First-principles data

Sc2Ir [Fd-3m, cubic], W substituting for Sc (W_Sc) (6-fold site), 1 in 16 by hybrid DFT (HSE06) → ΔE_sub 0.86 eV
V11Fe [Immm, orthorhombic] by HISS → density of states N(E) averaged over approximately EF ± 0.4 eV 1.030 states/eV per atom
YPd2Ga [Pnma], (100) surface, 7.3 Å film by DFT (r2SCAN) → work function φ 4.30 eV
Y3Pd2 [P4/mbm, tetragonal] by DFT (PBEsol) (remark: without LO-TO splitting) → top zone-centre optical mode 166 cm⁻¹
Sc5CoZn4 [P4/mmm, tetragonal], Hg substituting for Zn (Hg_Zn) (8-fold site), 1 in 16 by SOGGA (remark: doubtful: it includes the strain energy of another functional's geometry) → ΔE_sub -0.32 eV
Ga3As2Sb [P31m, trigonal], (10-10) facet, 6.2 Å film by DFT-LDA → CBM depth below vacuum 4.77 eV
Ag4AlGa3Te8 [P1] by DFT (r2SCAN) (remark: doubtful) → hole conductivity effective mass (directional harmonic mean) 0.785 m_0
Pt2PdTe6 [P-31m] by DFT (PBEsol) → cell volume per atom 24.2 Å^3/atom
SrPd2ZnAl [I-4m2, tetragonal] by DFT (r2SCAN) → a-axis lattice constant 4.217 Å, lattice parameter c 11.24 Å, theoretical density 6.529 g/cm³, average nearest-neighbor distance ⟨dNN⟩ 2.690 Å, min. internuclear distance 2.539 Å
NiCuAl2 [R3m] by DFT (r2SCAN) → density of states N(E) averaged over approximately EF ± 0.2 eV 0.421 states/eV per atom, mean carrier speed at the Fermi energy 5.458 10⁵ m/s
In2Ga5AlP8 [P3m1, trigonal], neutral vacant Ga site (Va_Ga) (site 4 of 5), 48-atom cell by AM05 (remark: doubtful) → theoretical largest eigenvalue gap in the neighborhood of the Fermi level 0.521 eV
SnGe2SiTe2S6 [P1, triclinic] by MACE-MPA-0+D3(BJ) (machine-learned potential) → cell volume per atom 26.4 Å^3/atom
La2RuCo3 [P63/mmc, hexagonal] by DFT (PBEsol) → a-axis lattice constant 5.137 Å, lattice parameter c 8.410 Å, theoretical density 9.601 g/cm³, average nearest-neighbor distance ⟨dNN⟩ 2.684 Å, min. internuclear distance 2.523 Å
K4HClBr2 [P2/m], S substituting for Cl, 1 in 4 by hybrid DFT (HSE06) → a-axis lattice constant 7.874 Å, unit-cell edge length b 4.548 Å, lattice parameter c 7.794 Å, mean dopant-site bond length (CN = 6) 3.211 Å, change in cell volume per atom 0.631 %
KLi2LuSb2 [C2/m, monoclinic] by MS1 (remark: doubtful) → average electron effective mass 0.56 m_0
Cu2CdGeSe2Te2 [Fmm2], As substituting for Te, 1 in 8 by hybrid DFT (HSE06) → density of states N(E) averaged over approximately EF ± 0.4 eV 0.178 states/eV per atom